Simulation summary

hexagonal BN, Be substitutional on B (Be_B), at the measured lattice, charge 0, spin 1/2, about C2v symmetry, nucleus: Be with 3 N at 1.54 to 1.58 Å, part of the defect, 1.58 Å from the atom with the most spin by r²SCAN on HSE06 geometries -> isotropic part of the beryllium-9 hyperfine coupling tensor 3.46 MHz, ⁹Be anisotropic hyperfine parameter b (A∥ = a + 2b) -0.62 MHz, ⁹Be nuclear quadrupolar coupling constant CQ 2.33 MHz, spin density integrated over the atom's Voronoi cell -0.007 electrons
gaseous MoH2F2, name: difluorodihydridomolybdenum by binary-encounter-Bethe (BEB) theory on G0W0 levels//ωB97X-D3(BJ) (remark: not checked against measurements; a ground state's spin is unsure) -> Maxwellian-averaged ionization rate coefficient at an electron temperature of 2 eV 1.4e-16 m³/s, Maxwellian-averaged ionization rate coefficient at an electron temperature of 3 eV 1.3e-15 m³/s, Maxwellian-averaged ionization rate coefficient at an electron temperature of 5 eV 9e-15 m³/s, Maxwellian-averaged ionization rate coefficient at an electron temperature of 10 eV 5e-14 m³/s
wet-etch step in which HBr in water breaks the In-Sb bond of the InSb cluster model In(OH)₂(H₂O)-SbH₂, pathway with the new ligand coordinating to the metal first, 3 additional explicit waters, preformed etchant complex at 1 mol/L by ωB97M-V/SMD//B3LYP-D4 (remark: this method missed its lab check; the change with temperature is unreliable; the metal has fewer neighbors than in many solids, so may react far more easily than its film; the metal may hold too few waters; ωB97M-V's barriers on metals are below measured ones) -> Δ‡G at 80 °C (greatest increase from the reactants or any preceding local minimum) 134.6 kJ/mol, log10 of the per-bond transition state theory rate in s⁻¹ at 80 °C with 1 M preformed etchant complex -7.0
sapphire (Al₂O₃), Cu–Ga defect pair (Cuᵢ–Ga_Al), charge +3, spin 1, about C1 symmetry, nucleus: Ga with 6 O at 1.85 to 2.20 Å, part of the defect, 3.78 Å from the atom with the most spin by DD-PBE0 on HSE06 geometries -> e²qQ/h for ⁶⁹Ga 17.9 MHz, spin density integrated over the atom's Voronoi cell 0.002 electrons
amorphous oxide of Ga and Zn in the atomic ratio 1:1, Zn atom (bonded to 4 O at 1.89 to 2.08 Å), quenched structure 3, no defects by HSE06 on r²SCAN geometries (remark: such values missed their lab check; a learned potential made the glass; the sign means little, as η is near 1) -> ⁶⁷Zn NQCC (C_Q) 18.9 MHz
InGaZnO₄, primary O recoil, layered Ga/Zn-ordered phase, b < a < c, coordinated to 1 Ga + 3 In, 182 atoms, T = 0 K, direction about 3° from [100] at 62° to the closest bond, passing 0.9 Å from the In atom 3.9 Å along the path, one run at 14.3 eV recoil by r²SCAN molecular dynamics (remark: may be off, as a trajectory didn't conserve energy well) -> displacement of the primary knock-on atom from its lattice site at 2.57 fs 0.34 Å, displacement of the primary knock-on atom from its lattice site at 4.28 fs 0.56 Å, displacement of the primary knock-on atom from its lattice site at 6.02 fs 0.77 Å, displacement of the primary knock-on atom from its lattice site at 8.69 fs 1.09 Å, displacement of the primary knock-on atom from its lattice site at 12.46 fs 1.50 Å, displacement of the primary knock-on atom from its lattice site at 18.9 fs 2.09 Å
reaction HfH(NH2)CpCl2* → HfHCpCl2* + NH2* on Hf/N-terminated HfN(100) by r²SCAN+rVV10//rev-vdW-DF2 (remark: the same calculation in rev-vdW-DF2 missed its lab check) -> activation barrier relative to the adsorbed reactant 0.79 eV
bare TiN(100), I atom (in I3Si; bonded to Si) of reacted SiI4 (split into I3Si (on Ti) and I (on Ti)), coverage 0.86 per nm² by r²SCAN ΔSCF on r²SCAN+rVV10 geometries (remark: its lab check passed, but had no case like this; other products may be lower; a charge-transfer final state, so the main line may lie higher) -> binding energy of the I 3d5/2 photoemission line (zero at the Fermi level, calibrated using one measured line) 620.19 eV
(100)-oriented aluminum with 3.1 × 10¹⁴ fluorine atoms/cm² added to its bare surface, recoil ejection of AlF from the surface, kick along the outward normal to the group AlF as a whole with ligands that it shared with its neighbours, which has 7 Al-Al and 1 F-Al bonds to the surface and whose Al lies 3.82 Å below the highest atom, 1.27 nm² cell at 0 K by PBEsol on r²SCAN geometries (remark: the same calculation in r2SCAN missed its lab check on differences between elements' cohesive energies) -> E_removal (neutral AlF to infinite separation, unrelaxed) 4.79 eV
the gas-phase dissociative electron attachment e⁻ + Y(OH)(OEt)2 → Y(OEt)2 + OH⁻ by B2GP-PLYP-D3(BJ)//ωB97X-D3(BJ) (remark: not checked against measurements) -> thermochemical threshold at 0 K 3.47 eV
an extra C atom in amorphous TiN, in one cell, at the most stable site, with nearby atoms Ti 2.00, Ti 2.11, Ti 2.12, Ti 2.16, Ti 2.51 Å away, without zero-point energy by RPBE on rescaled r²SCAN geometries (remark: not checked against measurements; a site's energy may be too low, if the glass itself settled; a most stable site has a host atom moved to another place, and a lower one may have been missed; a learned potential made the glass) -> Es at the most stable site per atom (diamond reference) -0.27 eV
silicon–carbon bond rupture by HF together with a second HF in water for the Si(OH)F₂–CH₃ cluster representing a low-k organosilicate, with 3 extra water molecules treated explicitly, 1 mol L⁻¹ preassembled etchant, via an associative pathway by r²SCAN-D4/SMD//B3LYP-D4 (remark: this method missed its lab check; a structure keeps a stray imaginary mode) -> Gibbs energy of the first transition state relative to the separated reactants (2 Si-F bonds form and 3 H transfers, 25 °C) 126.0 kJ/mol
isolated slab with 6 metal-atom layers built from bulk P42/nmc HfO₂ in the (101) orientation, indexed on a 3.6 × 3.6 × 5.2 Å cell, with 2 H2O taken up on each face, doped with 1 Ti for Hf per 45 Å² cell, dopants in the middle layers by r²SCAN on r²SCAN+rVV10 geometries (remark: not checked against measurements) -> dopant solution energy (rutile TiO₂ consumed, monoclinic HfO₂ formed) 0.144 eV per Ti
reaction 2 Ni(CO)4(g) + 3/2 [Al(CH3)3]2(g) → Ni2Al3(s) + 9/2 C2H6(g) + 8 CO(g) by rev-vdW-DF2 (remark: this method missed its lab check, putting depositions too far uphill) -> ΔEel for the reaction 1.08 eV, free energy change of the reaction at 200 °C, 1 bar of each gas -4.25 eV, free energy change of the reaction at 300 °C, 1 bar of each gas -5.33 eV, free energy change of the reaction at 400 °C, 1 bar of each gas -6.37 eV
amorphous SiO2 with 4.1 F per nm², Hf atom (bonded to 4 N, and to O of the surface) of intact adsorbed Hf(NEt2)4, coverage 0.69 per nm² by PBEsol ΔSCF on r²SCAN+rVV10 geometries (remark: not checked against measurements; one small patch, and a learned potential made the glass; the surface is metastable, as it has a lower form; less sure for a transition metal in a compound) -> core-level Hf 4f7/2 binding-energy shift (relative to Hf bonded to 4 N in gaseous Hf(NEt2)4) 1.06 eV
zinc-blende GaAs, vacancy–Se defect pair (v_Ga–Se_As), charge -1, spin 1/2, about Cs symmetry, nucleus: As with 4 Ga at 2.45 to 2.47 Å, 4.16 Å from the atom with the most spin, mean of 2 alike by HSE (remark: probably depends on the cell's size; rough, as it's sensitive to the k-mesh) -> ⁷⁵As nuclear quadrupole coupling constant 9.84 MHz, η 0.11
HCOOH(ads) → HCO(ads) + OH(ads) on Cl-covered Mo(321), initial Cl coverage 7.2 atoms nm⁻², 1.11 nm² surface supercell by optB88-vdW//rev-vdW-DF2 (remark: the same calculation in rev-vdW-DF2 missed its lab check on clean surfaces' barriers; the layer rearranges into a higher form than its reference, and a lower one may exist) -> activation barrier relative to the adsorbed reactant 0.42 eV
ligand swap between (COD)Ru(CH₂CHCH₂)₂ and Al(CH₃)₃ in the gas phase, forming (COD)Ru(CH₂CHCH₂)(CH₃) + Al(CH₂CHCH₂)(CH₃)₂, cod: 1,5-cyclooctadiene by r²SCAN-D4//ωB97X-D3(BJ) (remark: not checked against measurements; part of the path wasn't followed, so the barrier may be higher) -> ΔHTS (298 K, singlet, step 1 of 2, vs. separated reactants) 104.5 kJ/mol
V_O–F complex near the interface of Al₂O₃ with As-terminated In₀.₅Ga₀.₅As(001), a-Al₂O₃, 2.8 Å from interface 1 = upper As-terminated In₀.₅Ga₀.₅As(001) surface in contact with Al₂O₃ by r²SCAN (remark: one site in one model; not checked against measurements) -> F binding energy Eb (free-atom reference, EF at the In₀.₅Ga₀.₅As VBM, positive = bound) 6.35 eV, binding energy with respect to free atomic fluorine for a mid-gap Fermi level in In₀.₅Ga₀.₅As (positive means favourable) 6.26 eV, energy gain on capture of a neutral F atom from vacuum (Fermi level at the In₀.₅Ga₀.₅As conduction-band minimum, positive if exothermic) 6.16 eV
single Fe adatom on monolayer MoTe₂ by GGA-PBEsol (remark: the same calculation in r2SCAN+rVV10 missed its lab check on metal adatoms) -> energy of adsorption from the free atom (negative for stable adsorption) -2.385 eV
rutile (TiO₂), F–Al defect pair (F_O–Al_Ti), charge -1, spin 1/2, about C1 symmetry, nucleus: O with 1 Al at 1.88 Å and 2 Ti at 1.89 to 1.98 Å, 1.98 Å from the atom with the most spin by HSE -> ¹⁷O isotropic hyperfine coupling constant 2.89 MHz, uniaxial hyperfine constant b of the oxygen-17 nucleus (A∥ = a + 2b) 0.45 MHz, ¹⁷O NQCC 2.07 MHz, η 0.34, spin density integrated over the atom's Voronoi cell -0.005 electrons, p-orbital spin population in the atom's PAW sphere -0.009 electrons
a Ga vacancy near the interface of SiO2 on GaN(1-100), 4.3 Å into the GaN from interface 2, at a site bonded to 4 N by TASK (remark: one site in one model; a metastable level in HSE06; the defect moves or rebonds away from this site; not converged with the cell's size; the same calculation in HSE06 missed its lab check) -> defect transition level (+3/+2) above EV of GaN 0.74 eV, defect transition level (+2/+1) above EV of GaN 0.41 eV
a-InGaZnO (In:Ga:Zn = 4:1:1), In atom (bonded to 6 O; 3.73 Å from the defect) at interstitial H (charge -1; as H on metal; nearest metals Zn at 1.6 Å, In at 1.9 Å, Ga at 2.8 Å, In at 2.9 Å and Ga at 3.0 Å) by r²SCAN (remark: such values missed their lab check, which had only other elements; a learned potential made the glass; usually not the lowest form at this charge; includes a lasting rearrangement of the glass; the sign means little, as η is near 1) -> nuclear quadrupole interaction constant C_Q(¹¹⁵In) -111 MHz, quadrupole asymmetry parameter η 0.91
a-InGaZnO (In:Ga:Zn = 3:1:2), O atom (bonded to 1 Ga and 2 Zn; 3.02 Å from the defect) at an O vacancy with one H 3.6 Å away (charge -1; as H on metal; the missing O was bonded to 3 In and 1 Ga; the metals nearest to the vacant site are Zn at 1.5 Å, Ga at 1.6 Å, In at 2.5 Å, Zn at 2.8 Å and Zn at 3.5 Å) by r²SCAN (remark: not checked against measurements; a learned potential made the glass; it may ionize in a larger cell; metals trap two of the electrons, and in HSE06 such forms are almost never as stable as charge +1; without the cell's charged background, about 0.2 eV higher per unit of positive charge; with the core hole its sign may differ) -> ΔEB(O 1s, initial state) with respect to the pristine-film O average -0.23 eV, O 1s binding energy shift in the initial-state approximation, relative to the same atom without the defect 0.15 eV
HfO2 (space group Pca21), C on O's site next to C on O's site, charge -1, at a 4-fold site of O, C1 symmetry, local vibrational mode: the 2nd highest of 2, an asymmetric Hf-C-Hf stretch by r²SCAN (remark: its lab check passed, but had no case like this; may lie within the host's longitudinal optical band) -> harmonic vibrational frequency 828 cm^-1, harmonic vibrational frequency with carbon-13 substituted for both of the defect's carbon-12 atoms 804 cm^-1, harmonic vibrational wavenumber after ¹⁶O → ¹⁸O isotopic substitution of one O atom near the defect 825 cm^-1
selenium-doped GaAlAs₂ (P-4m2) containing 6.8×10²⁰ cm⁻³ of substitutional Se_As (3.12% of that sublattice), non-SOC calculation, ordered alloy host at its undoped r2SCAN lattice constants, periodic neutral impurity array by r²SCAN (remark: the same calculation in HSE06 missed its lab check) -> calculated energy gap change due to doping, between the band edges of host character -0.001 eV
Ti₅Si₃ (space group P6₃/mcm), interstitial Cl (Clᵢ), energetically preferred site, Cl with 6 neighboring Ti by r²SCAN -> Cl Bader charge -1.09 e, V_Bader(Cl) 16.7 Å³
wurtzite AlN (space group P6₃mc), H–Ge defect pair (Hᵢ–Ge_Al), charge -1, spin 1/2, about Cs symmetry, nucleus: Al with 4 N at 1.87 to 1.90 Å, 6.23 Å from the atom with the most spin, mean of 2 alike by HSE (remark: this charge is never the stable one; rough, as it's sensitive to the k-mesh; the isotropic part lacks core polarization) -> smallest-magnitude principal value of the ²⁷Al hyperfine tensor 7.27 MHz, intermediate-magnitude principal value of the ²⁷Al hyperfine tensor 7.34 MHz, largest-magnitude principal component of A(²⁷Al) 7.71 MHz
RuO2 (space group P42/mnm), cleavage on the (001) plane, rutile-type structure, cut between atomic planes 1.55 Å apart, with Ru and O outermost on both sides by RPBE on rescaled r²SCAN geometries (remark: not checked against measurements) -> relaxed work of separation W_sep in the 1×1 surface cell (both surfaces combined) 2.63 J/m2
the first transition state in the aqueous cleavage of the B-N bond of B(NH2)2-NHB(NH2)2 (a cluster model of boron nitride) by water (helped by H3PO4), 3 further explicit waters, etchant at 1 mol/L, associative path; at this point: B-O forms and H transfer by B3LYP-D4/C-PCM -> boron–nitrogen separation along the bond to the leaving group 1.456 Å, magnitude of the unstable-mode frequency 213 cm^-1, internuclear distance of the nascent B–O bond 2.013 Å, attack angle relative to the bond to the leaving group 102 °
a-InGaZnO (In:Ga:Zn = 3:2:1), O atom (bonded to 2 In and 1 Ga; 3.57 Å from the defect) at an O vacancy holding one H (charge -1; as H on metal; the missing O was bonded to 2 In, 1 Ga and 1 Zn; nearest metals Ga at 1.6 Å, In at 2.1 Å, In at 2.2 Å, Zn at 2.9 Å and Zn at 3.0 Å) by LAK on r²SCAN geometries (remark: such values missed their lab check; a learned potential made the glass; it may ionize in a larger cell; metals trap two of the electrons, and in HSE06 such forms are almost never as stable as charge +1) -> electric quadrupole coupling constant C_Q of the O-17 nucleus 5.21 MHz
a shorted capacitor of polar (Pca21) Hf0.5Zr0.5O2 (001) between RuAl(110) electrodes, 8 cation planes thick, ordered alloy, CsCl-type RuAl strained to fit the film, abrupt single-domain model, polarization counted from cubic fluorite, with 1/2 O removed for each outermost cation at its top interface by spin-polarized r²SCAN+rVV10 on geometries relaxed without spin (remark: not checked against measurements) -> energy difference between polarization states (up minus down) 0.13 J/m2